Calculated properties

- Zn6S3SeTe2 (Cm): LDA calculated minimum direct band gap 0.711 eV
- trigonal BiSF (P3m1, No. 156): HSE06+D3 (remark: doubtful: it relaxed to a cell whose proportions differ from the given one's by over 8%) calculated minimum direct band gap 2.353 eV, 50th-percentile optical transition energy 5.976 eV
- tetragonal TiZrMg2O6 (P4/mmm, No. 123): PBEsol+U calculated minimum direct band gap 0.946 eV
- orthorhombic InSbS3 (Cmc2_1, No. 36): LDA calculated minimum direct band gap 1.212 eV